First-principles data

PbHfO3 (Pbam); r2SCAN meta-GGA; magnetic moment 0.0 μB per atom
Ti2WO6 (P-31m, #162); r2SCAN+U; magnetic moment 0.2 μB per atom
Ga23Sn2As23 (Pmm2, #25); r2SCAN meta-GGA; magnetic moment 0.0 μB per atom
Ni37MnO38 (R-3, #148); r2SCAN+U; magnetic moment 0.0 μB per atom